Computed values

We ran PET-OMat-S (machine-learned potential) on a neutral scandium-on-arsenic antisite defect in Sc2SnAs (R-3m) (vs. pure elements, 28 atoms/cell) and found that its formation enthalpy is 5.16 eV.